DFT results

According to DFT (r2SCAN), the 119Sn Mössbauer spectrum of orthorhombic Rh₅Sn₂Y (No. 71) has a Sn isomer shift relative to CaSnO₃ or SnO₂ of 1.69 mm/s, a ΔE_Q(Sn) of 1.12 mm/s, an electric field gradient V_zz at Sn of -12.9 ×10²¹ V/m² and an EFG asymmetry parameter η at the Sn site of 0.56.

At the DFT (r2SCAN) level, the 119Sn Mössbauer spectrum of tetragonal B₂Mg₂Rh₅Sn (No. 127) shows a Sn isomer shift relative to CaSnO₃ or SnO₂ of 1.35 mm/s, a ΔE_Q(Sn) of -1.09 mm/s, an electric field gradient V_zz at Sn of 13.2 ×10²¹ V/m² and an EFG asymmetry parameter η at the Sn site of 0.00.

At the r2SCAN+rVV10 level, the 119Sn Mössbauer spectrum of hexagonal AgBi₂Ca₃Sn₃ (No. 189) shows a Sn isomer shift relative to CaSnO₃ or SnO₂ of 2.45 mm/s, a ΔE_Q(Sn) of 1.02 mm/s, an electric field gradient V_zz at Sn of -11.3 ×10²¹ V/m² and an EFG asymmetry parameter η at the Sn site of 0.74.

According to DFT (r2SCAN), the 119Sn Mössbauer spectrum of rhombohedral Co₂RuSc₄Sn (No. 166) has a Sn isomer shift relative to CaSnO₃ or SnO₂ of 1.76 mm/s, a ΔE_Q(Sn) of 0.34 mm/s, an electric field gradient V_zz at Sn of -4.09 ×10²¹ V/m² and an EFG asymmetry parameter η at the Sn site of 0.00.

At the DFT (r2SCAN) level, the 119Sn Mössbauer spectrum of Zr2Ni2SnSb (I-42d) shows a Sn isomer shift relative to CaSnO₃ or SnO₂ of 1.50 mm/s, a ΔE_Q(Sn) of 0.07 mm/s, an electric field gradient V_zz at Sn of -0.89 ×10²¹ V/m² and an EFG asymmetry parameter η at the Sn site of 0.00.

According to DFT (r2SCAN), the 119Sn Mössbauer spectrum of rhombohedral Au₄CaGa₂Sn (No. 166) has a Sn isomer shift relative to CaSnO₃ or SnO₂ of 2.29 mm/s, a ΔE_Q(Sn) of -0.02 mm/s, an electric field gradient V_zz at Sn of 0.26 ×10²¹ V/m² and an EFG asymmetry parameter η at the Sn site of 0.00.

At the r2SCAN+rVV10 level, the 119Sn Mössbauer spectrum of monoclinic Ge₂Se₆Sn (No. 15) shows a Sn isomer shift relative to CaSnO₃ or SnO₂ of 1.67 mm/s, a ΔE_Q(Sn) of 0.36 mm/s, an electric field gradient V_zz at Sn of -4.17 ×10²¹ V/m² and an EFG asymmetry parameter η at the Sn site of 0.57.

At the DFT (r2SCAN) level, the 119Sn Mössbauer spectrum of monoclinic HfO₈P₂Sn (No. 12) shows a Sn isomer shift relative to CaSnO₃ or SnO₂ of 4.60 mm/s, a ΔE_Q(Sn) of 0.85 mm/s, an electric field gradient V_zz at Sn of -9.80 ×10²¹ V/m² and an EFG asymmetry parameter η at the Sn site of 0.51.